Computed values

| compound | space group | case | theory | remark | formation energy [eV per atom] |
|---|---|---|---|---|---|
| Pt4Se3S3Te2 | - | sheet | PBE | doubtful: it includes the strain energy of another functional's geometry | -0.30 |
| ZrTiSe4 | P2/m | - | LDA | doubtful: it includes the strain energy of another functional's geometry | -1.23 |
| YCl | R-3m, No. 166 | free-standing 2D crystal, 1L nanosheet | r²SCAN+rVV10 | doubtful: it includes the strain energy of another functional's geometry | -1.71 |
| antifluorite Ir2P | - | - | LDA | doubtful: it includes the strain energy of another functional's geometry | -0.37 |
| Cd3HgZnTe5 | Cm, No. 8 | - | PET-OMAD-S+D3(BJ) (machine-learned potential) | - | -0.23 |
| Pb2SeTe | R-3m, No. 166 | - | r²SCAN | doubtful: it includes the strain energy of another functional's geometry | -0.58 |
| Co4SiGe | Pmc21, No. 26 | - | PET-OMat-S (machine-learned potential) | - | -0.30 |
| NiIn4 | Ccce | - | PBEsol | - | -0.05 |